Computed values

a shorted capacitor of tetragonal (P4mm) BaTiO3 (001) between Ni-ended NiAl(001) electrodes, 17 cation planes thick, ending in BaO, CsCl-type NiAl strained to fit the film, abrupt single-domain model, at the interface that the polarization points away from by r²SCAN+rVV10 (remark: not checked against measurements) => vertical distance between the outermost film cations and the electrode's surface plane 2.42 angstrom, first-layer buckling of the electrode 0.38 angstrom, Bader charge summed over the near half of the electrode, per interface area 0.86 e/nm², mean O Bader charge (outermost O sites of the film) -1.29 e, Δz_max of the film's O beyond its outermost cations 0.28 angstrom
shorted BaTiO3 FeCAP (P4mm phase, (001) orientation) with RuO2-terminated SrRuO3(001) on both sides, 21 cation planes thick, ending in BaO, cubic perovskite SrRuO3 strained to fit the film, abrupt single-domain model, at the interface that the polarization points toward by r²SCAN+rVV10 (remark: not checked against measurements) => vertical distance between the outermost film cations and the electrode's surface plane 1.97 angstrom, first-layer buckling of the electrode 0.03 angstrom, Bader charge summed over the near half of the electrode, per interface area -1.89 e/nm², mean O Bader charge (outermost O sites of the film) -1.19 e, Δz_max of the film's O beyond its outermost cations -0.11 angstrom
ferroelectric Pca2_1 Hf0.5Zr0.5O2(001) film sandwiched between Mo(110) electrodes under short-circuit conditions, 8 cation planes thick, ordered alloy, bcc Mo strained to fit the film, abrupt single-domain model, polarization counted from cubic fluorite, at the interface that the polarization points toward by r²SCAN+rVV10 (remark: not checked against measurements; the film reconstructed here) => vertical distance between the outermost film cations and the electrode's surface plane 2.57 angstrom, first-layer buckling of the electrode 0.30 angstrom, Bader charge summed over the near half of the electrode, per interface area 0.38 e/nm², mean O Bader charge (outermost O sites of the film) -1.26 e, Δz_max of the film's O beyond its outermost cations 1.09 angstrom
short-circuited Pt(001)/PbTiO3(001)/Pt(001) capacitor with a tetragonal P4mm film, 17 cation planes thick, ending in TiO2, fcc Pt strained to fit the film, abrupt single-domain model, with Zr in place of all the outermost cations at its top interface, polarized toward the top interface, at the interface that the polarization points toward by r²SCAN+rVV10 (remark: not checked against measurements) => vertical distance between the outermost film cations and the electrode's surface plane 2.38 angstrom, first-layer buckling of the electrode 0.00 angstrom, Bader charge summed over the near half of the electrode, per interface area -3.81 e/nm², mean O Bader charge (outermost O sites of the film) -1.29 e, Δz_max of the film's O beyond its outermost cations -0.69 angstrom